First-principles data

CaPtSi3 in I4mm, No. 107, neutral vacancy on the Ca sublattice, Ca-rich chemical potentials by r²SCAN -> E_form 3.4 eV
Sr3GaN3 in P63/m, neutral N vacancy, N-rich by r²SCAN -> E_form 1.3 eV
YNi2Si in Pnma, No. 62, neutral vacancy on the Ni sublattice, Ni-rich chemical potentials by r²SCAN -> E_form 1.3 eV
anti-Ruddlesden–Popper Ca4Bi2O, neutral vacancy on the Ca sublattice, Wyckoff position 4c at (0, 0.5, 0), Ca-rich limit by r2SCAN+rVV10 -> E_form 3.2 eV
CuSe2 in Pa-3, neutral Se vacancy, Se-rich by r²SCAN -> E_form 0.8 eV
Bi4O7 in P-1, No. 2, neutral vacancy on the O sublattice, Wyckoff 2i, x = 0.29, y = 0.05, z = 0.44, oxygen-rich growth by r²SCAN -> E_form 0.9 eV
BiGa2Al(BO3)4 in C2, No. 5, neutral vacancy on the Ga sublattice, Ga-rich chemical potentials by r²SCAN -> E_form 10.1 eV
ordered Ba3As1.5P0.5 in P21/c, No. 14, neutral vacancy on the P sublattice, P-rich chemical potentials by r2SCAN+rVV10 (remark: Another defect let the crystal relax to a form that is 10 meV per atom lower, so the crystal is unstable at 0 K) -> E_form 3.0 eV